Simulation summary

| compound | system | theory | remark | Fermi contact term for ⁶⁹Ga [MHz] | ⁶⁹Ga anisotropic hyperfine parameter b (A∥ = a + 2b) [MHz] |
|---|---|---|---|---|---|
| alpha-GaN | (Vac_Ga + Mn_Ga) complex, charge -3, spin 2, about Cs symmetry, nucleus: Ga with 4 N at 1.87 to 1.97 Å, 3.14 Å from the atom with the most spin, mean of 2 alike | HSE06 hybrid DFT | may be spin-contaminated; the isotropic part lacks core polarization | 39.9 | 1.70 |